Simulation summary

Formula; Symmetry; Case; Functional; Result
Si6Ge5Sn; P1, triclinic; neutral V(Si) center (site 3 of 6), simulation box of 24 atoms; r2SCAN; "mean outward relaxation of the nearest neighbours around the defect -0.217 Å; displacement d_max of the most displaced host atom 0.509 Å"
(1 0 0)-oriented ordered Si0.5Sn0.5 surface; Ama2, orthorhombic; H-terminated 6.3 Å slab; PBEsol; IP 4.76 eV